DFT results

PdAuSn<sub>2</sub> (No. 164) was studied in PBEsol, where its formation energy equals -0.39 eV atom⁻¹.
Within MS2, GaSeI (C2/m) (remark: doubtful: it includes the strain energy of another functional's geometry) is found to have a formation energy of -0.61 eV atom⁻¹.
Cs2RbBr3 (P-3m1) was studied in HSE06, where its formation energy equals -1.95 eV atom⁻¹.
Ti2VSi2Ge (Cmmm) was studied in HSE06, where its formation energy equals -0.47 eV atom⁻¹.
Within MACE-MPA-0 (machine-learned potential), α-Ga<sub>2</sub>O<sub>3</sub> is found to have a formation energy of -1.99 eV atom⁻¹. Experiment gives Ga2O3 (β, C2/m) a formation enthalpy of -260.3 kcal/mol (298 K).
Mg2YAg3 (P4/mmm) was studied in PBEsol, where its formation energy equals -0.26 eV atom⁻¹.
Within PET-OMat-S (machine-learned potential), AgGaSiSe<sub>4</sub> (No. 82) is found to have a formation energy of -0.44 eV atom⁻¹.
TaNbCN (No. 51) was studied in PET-OMat-S (machine-learned potential), where its formation energy equals -0.82 eV atom⁻¹.
Within r2SCAN+rVV10, LiZnNO<sub>4</sub> (No. 82) is found to have a formation energy of -1.00 eV atom⁻¹.
Mg3HgSe4 (P-43m) was studied in PET-MAD-S 1.6 (machine-learned potential), where its formation energy equals -1.16 eV atom⁻¹.
TaWSi<sub>2</sub>As<sub>2</sub> (No. 99) was studied in r2SCAN+SOC, where its formation energy equals -0.30 eV atom⁻¹.
Within r2SCAN+rVV10, PbB2SiO6 (R-3) is found to have a formation energy of -2.47 eV atom⁻¹.
Ga<sub>2</sub>Al<sub>2</sub>B<sub>2</sub>Sb<sub>3</sub>P<sub>3</sub> (No. 5) was studied in LDA (remark: doubtful: it includes the strain energy of another functional's geometry), where its formation energy equals 0.00 eV atom⁻¹.
ordered Cd<sub>2</sub>Si<sub>0.5</sub>Ge<sub>0.5</sub>O<sub>4</sub> (No. 216) was studied in LDA (remark: doubtful: it includes the strain energy of another functional's geometry), where its formation energy equals -1.80 eV atom⁻¹.
Within HSE06, ordered HgS<sub>0.25</sub>Se<sub>0.25</sub>Te<sub>0.5</sub> (No. 156) is found to have a formation energy of -0.25 eV atom⁻¹.
Ta<sub>10</sub>CoIr (No. 12) was studied in r2SCAN, where its formation energy equals -0.15 eV atom⁻¹.